GeO8Si2Sn (P321), P321 ordered phase, 100% dissimilar pairs by DFT (PBEsol) → effective mass of electrons 0.58 m0
MgZnO2 (P3m1), -3% biaxial strain in the (10-10) plane by r2SCAN+D4 → hole effective mass mh* harmonically averaged over directions 1.260 m0
rock-salt AsGa by PET-OMAD-S (machine-learned potential) → incompressibility 76 GPa [experimental value: AsGa (cubic, F-43m): bulk modulus 75 GPa]
CdMgO4Zn2 (Cm) by MACE-MPA-0 (machine-learned potential) → ΔHf -1.74 eV atom⁻¹